First-principles data

According to r2SCAN+rVV10, Ir_3 cluster on the clean TiN(100) surface (unreacted with the surface) (remark: this method missed its lab check) has an energy of the heaped or upright form less the flat-lying form of -0.21 eV.